Calculated properties

According to RPBE + harmonic transition-state theory on rescaled r2SCAN geometries and vibrations, migration of the iodine interstitial in cubic W (Pm-3n, no. 223) (under 1 bar each of HI and H2, as if the solution stayed dilute and no compound formed) (remark: not checked against measurements; the small cell strains the interstitial, raising its energy; the small cell strains the saddle, raising its energy) has a log₁₀[Φ/(atoms m⁻¹ s⁻¹)] at 100 °C of -152.7, a log₁₀[Φ/(atoms m⁻¹ s⁻¹)] at 400 °C of -77.4 and a log₁₀[Φ/(atoms m⁻¹ s⁻¹)] at 800 °C of -42.3.
At the r2SCAN+rVV10//rev-vdW-DF2 level, the reaction Ru(C2H5)Cp(CO)2* → Ru(cyclo[CCHCHCHCH])(C2H5)(CO)2* + H* on Ru(0001) precovered with 7.5 CO per nm² (1.59 nm² cell) (remark: the same calculation in rev-vdW-DF2 missed its lab check on clean surfaces' barriers) shows an energy barrier for the surface reaction from the adsorbed initial state of 0.45 eV, an apparent activation energy relative to the gas-phase reactant of -2.47 eV and an E<sub>TS</sub>(covered) − E<sub>TS</sub>(clean), both relative to the gas phase of 0.69 eV.
According to r2SCAN ΔSCF on r2SCAN+rVV10 geometries, a surface Hf atom (bonded to 4 O and 2 F, and to O of the adsorbate; 1.0 Å below the adsorbate-free surface's top heavy atom) beside intact adsorbed EtOH on fluorinated monoclinic HfO2(001), with 7.6 bridging F per nm² (coverage 0.95 per nm²) (remark: its lab check passed, but had no case like this; one of several forms of this termination; the surface is metastable, as it has a lower form; less sure for a transition metal in a compound) has a Hf 4f7/2 binding energy shift relative to the substrate peak of 0.12 eV, a Hf 4f7/2 initial-state shift vs. the substrate line of -0.18 eV and a final-state relaxation term in BE(Hf 4f7/2) − BE(substrate Hf 4f7/2) of 0.30 eV.
According to r2SCAN+rVV10, a top Sc atom (originally bonded to 6 F) carrying 1 PMe3 on ScF<sub>3</sub>(100) (6-fold coordinated site) (1.62 nm² cell) (remark: a state may be metastable) has a Sc Bader charge of 2.21 e, a Σq_Bader over the ligands of 0.19 e, a Δz of the Sc atom (positive outward) of -0.20 angstrom, a shortest Sc–surface bond length of 1.96 angstrom and a number of remaining Sc–surface bonds of 5.
At the r²SCAN level, Al3Sc (Pm-3m) (L12 structure, under a constant hydrostatic pressure of 8 GPa, in tension along [111], other stresses relaxed, stress and strain counted from the hydrostatic state) shows a minimum phonon frequency over q-points commensurate with a small supercell at a tensile strain of 17.5% (excluding acoustic modes at Γ, imaginary given as negative) of 0.64 THz.
At the RPBE//rev-vdW-DF2 level, the dissociation of adsorbed BH<sub>3</sub> to adsorbed BH<sub>2</sub> and H on Mo(110) with 2.3 preadsorbed acetylacetonate ligands per nm² (1.75 nm² cell, acac: acetylacetonate) (remark: the layer has a lower arrangement that the search missed; the barrier may be too high, as the path starts above the reactants' lowest state; any barrier to entering the layer is left out) shows an apparent activation energy relative to the gas-phase reactant of -1.75 eV.
According to r²SCAN, In on Ga's site at the P core of the 30° Shockley partial in GaP (F-43m) (Burgers vector 1/6⟨112⟩, line along ⟨110⟩, glide plane (111), core structure: glide set, with its core atoms paired along the line, one defect per 15.4 Å of line) (remark: this method missed its lab check in Si) has an E<sub>b</sub> to the dislocation (E<sub>b</sub> > 0 attractive), E<sub>F</sub> − E<sub>VBM</sub> = 0.29 eV of 0.26 eV and an E<sub>b</sub> to the dislocation (E<sub>b</sub> > 0 attractive), E<sub>F</sub> − E<sub>VBM</sub> = 1 eV of 0.28 eV.
At the r2SCAN+rVV10 on rev-vdW-DF2 geometries level, an ordered monolayer of the thiol C11H25NS (R-SH → RS* + H*, R = 11-aminoundecyl, H* on a surface anion) on bare rutile SnO<sub>2</sub>(110) (3.11 molecules per nm², 2 per cell) (remark: not checked against measurements; sensitive to the slab's thickness) shows an energy change per molecule on reaction of the gas with the uncoated surface (negative if energy is released) of -2.96 eV.
At the optB86b-vdW on r2SCAN geometries level, V migration by the vacancy mechanism in RhAl (Pm-3m) (on Al's site, paired with a vacancy of Al) (remark: the same calculation in r2SCAN missed its lab check) shows a Q at fixed vacancy concentration of 2.68 eV.
At the r2SCAN on HSE06 geometries level, a Mo<sub>C</sub> center in cubic diamond (C) (charge +1, spin 1/2, about C2v symmetry, nucleus: C with 4 C at 1.52 to 1.55 Å, 3.91 Å from the atom with the most spin, mean of 4 alike) shows a ∫(ρ↑ − ρ↓) dV over the atom's Voronoi cell of 0.003 electrons.
According to PBEsol on HSE06 geometries, a nearest-neighbor N<sub>O</sub>–Sc<sub>Hf</sub> pair in ZrHfO<sub>4</sub> (Pc, no. 7) (polar orthorhombic phase, Hf and Zr in alternate (001) planes, charge +3, spin 1/2, on the O site with 2 Hf and 1 Zr at a mean 2.11 Å, about C1 symmetry, nucleus: Sc with 6 O at 1.96 to 2.25 Å and 1 N at 2.29 Å, part of the defect, 2.29 Å from the atom with the most spin) (remark: transition-metal guests' couplings missed their lab check) has an a<sub>iso</sub>(⁴⁵Sc) of -10.9 MHz and an axial ⁴⁵Sc HFC parameter b (A<sub>∥</sub> = A<sub>iso</sub> + 2b) of 3.35 MHz.
At the HSE level, a nearest-neighbor B<sub>Al</sub>–Be<sub>Al</sub> pair in 2H-AlN (charge 0, spin 1/2, about C1 symmetry, nucleus: N with 4 Al at 1.87 to 1.90 Å, 2.93 Å from the atom with the most spin) shows a ¹⁴N A-tensor eigenvalue of smallest magnitude of 0.47 MHz, a ¹⁴N A-tensor eigenvalue of intermediate magnitude of 0.47 MHz, a largest-magnitude principal value of the ¹⁴N hyperfine tensor of 4.78 MHz and a part of the ¹⁴N hyperfine constant a<sub>iso</sub> due to core-electron spin polarization of -1.26 MHz.
At the r²SCAN level, a substrate-free layer, 2.86 nm thick, parallel to the (001) plane of tetragonal Al<sub>3</sub>Ru<sub>2</sub> (I4/mmm, no. 139) (20 atomic layers, both faces Al-terminated and cut 1.26 Å above the next Ru layer, 300 K, current along [010], by projection on atomic spheres) shows a layer-resolved ballistic conductance fraction (layer 1 from the top, Al plane) of 0.9 %, a layer-resolved ballistic conductance fraction (layer 2 from the top, Ru plane) of 11.3 %, a layer-resolved ballistic conductance fraction (layer 3 from the top, Al plane) of 0.5 %, a layer-resolved ballistic conductance fraction (layer 4 from the top, Ru plane) of 9.2 %, a layer-resolved ballistic conductance fraction (layer 5 from the top, Al plane) of 1.2 % and a layer-resolved ballistic conductance fraction (layer 6 from the top, Al plane) of 0.9 %.
According to r2SCAN+rVV10, an N atom (bonded to 2 H and C, and to Cu of the surface) of intact adsorbed aniline on bare, unpassivated (111) Cu<sub>2</sub>O (coverage 0.81 per nm²) (remark: another termination may be more stable; the surface is metastable, as it has a lower form; includes a rearrangement of the slab) has a nitrogen–hydrogen bond length of 1.02 angstrom, a nitrogen–carbon bond length of 1.45 angstrom, an adsorbate–surface N–Cu bond length of 1.94 angstrom and a Δz above the uppermost heavy atom of the adsorbate-free surface of 1.4 angstrom.
According to rev-vdW-DF2, monolayer MoSe<sub>2</sub> with an adsorbed Ta_3 cluster (unreacted with the surface) (remark: the same calculation in r2SCAN+rVV10 missed its lab check; rests on an intact structure that is metastable against reacting with the surface) has an energy of the non-flat (heaped or upright) geometry referenced to the flat-lying geometry of 1.00 eV.
At the r2SCAN+rVV10 level, an Al atom (bonded to 3 Cl, and to 2 O of the surface) of intact adsorbed AlCl3 on hydroxylated wurtzite ZnO(0001) (5.6 bridging OH/nm²) (coverage 0.92 per nm²) (remark: the slab has an unscreened polarization field; partly dissociated, with a bond stretched by over 18%; at best metastable, as a reacted form is lower; a bond of the surface opens) shows a shortest Al–Cl bond length of 2.12 angstrom, a largest bond length d(Al–Cl) of 2.46 angstrom, an adsorbate–surface Al–O bond length of 1.80 angstrom and a Δz above the uppermost heavy atom of the adsorbate-free surface of 1.5 angstrom.
At the r2SCAN+rVV10 level, aniline adsorbed on bare zinc-blende ZnS(110) (coverage 0.82 per nm², intact) (remark: this method missed its lab check) shows an E<sub>ad</sub> (negative values indicate attraction to the surface) of -1.32 eV.
At the r2SCAN+rVV10 level, one N2 molecule in MgSiO<sub>3</sub> in the amorphous state (at one cell's bottleneck, centred 1.22 Å from the nearest atom of the undisturbed glass, closest contact N to Mg 2.15 Å, at the transition state) (remark: a learned potential made the glass; bonds of the glass change; counted from a lower form of the glass) shows an ω<sub>harm</sub> of the guest (highest mode, fixed host) of 2380 1/cm, a 2nd highest guest harmonic frequency in the frozen-host approximation of 430 1/cm, a harmonic vibrational frequency of the guest's 3rd highest mode with the glass atoms frozen of 390 1/cm, an ω<sub>harm</sub> of the guest (4th highest mode, fixed host) of 360 1/cm and an ω<sub>harm</sub> of the guest (5th highest mode, fixed host) of 260 1/cm.
At the HSE level, an As vacancy near the interface of pseudomorphic In0.5Ga0.5P on GaAs(001) (4.9 Å into the GaAs from interface 1, at a site bonded to 4 Ga, Fermi level at the VBM of GaAs, against grey As) (remark: one site in one model; the defect moves or rebonds away from this site; not converged with the cell's size; not checked against measurements) shows a formation energy of the -2 charge state of 5.56 eV and a formation energy of the -3 charge state of 6.28 eV.
According to DD-PBE0 on HSE06 geometries, a nearest-neighbor Ga<sub>Zr</sub>–Ta<sub>Zr</sub> pair in monoclinic ZrO<sub>2</sub> (P2<sub>1</sub>/c, no. 14) (charge +1, spin 1/2, about C1 symmetry, nucleus: Ga with 6 O at 1.91 to 2.15 Å, part of the defect, 2.15 Å from the atom with the most spin) (remark: a lower, rearranged state exists; the isotropic part lacks core polarization) has an A<sub>iso</sub>(⁶⁹Ga) of -43.6 MHz and an axial hyperfine coupling constant b of ⁶⁹Ga (with A∥ = a + 2b) of -0.71 MHz.
At the G0W0@ωB97X-D3(BJ)//ωB97X-D3(BJ) level, gaseous Ru(EtCp)Me (name: (ethylcyclopentadienyl)(methyl)ruthenium) (remark: not checked against measurements) shows an ionization energy of occupied level 19, counted from the highest, degenerate levels grouped of 24.6 eV and an ionization energy of occupied level 20, counted from the highest, degenerate levels grouped of 27.0 eV.
According to PBEsol on r2SCAN geometries, an extra Re atom in amorphous TaC (relaxed from the largest voids, mean over sites) (remark: not checked against measurements; a learned potential made the glass; the glass settled further at some sites; an estimate, as the glass settled further at some sites) has a solution energy with bulk rhenium as the reference state of -0.24 eV.
At the r²SCAN level, an O atom (bonded to 2 In and 2 Ga; 2.66 Å from the defect) at an O vacancy holding one H (charge +1; as H on metal; the missing O was bonded to 1 In and 2 Ga; nearest metals Ga at 2.0 Å, In at 2.1 Å, Ga at 3.0 Å, Ga at 3.1 Å and Ga at 3.6 Å) in non-crystalline In-Ga oxide of metal composition In:Ga = 1:5 (remark: such values missed their lab check; a learned potential made the glass) shows a ¹⁷O quadrupole coupling constant (C_Q) of -4.71 MHz and a η<sub>Q</sub> of 0.36.
According to r2SCAN with a full core hole, an O atom (neighbours Zn at 1.92 Å (which has 3 O), In at 2.06 Å (6 O), In at 2.09 Å (4 O); 2.63 Å from the defect) at an O vacancy (charge +2; the missing O was bonded to 3 In; nearest metals In at 2.4 Å, In at 2.5 Å, Zn at 2.8 Å, In at 3.2 Å and In at 3.4 Å) in non-crystalline In-Zn oxide of metal composition In:Zn = 2:1 (remark: such values missed their lab check; a learned potential made the glass) has an O K-edge XAS onset shift vs. the same atom in the defect-free structure of 0.01 eV and a shift in the center of gravity of the O K-edge absorption relative to the same atom without the defect of -0.23 eV.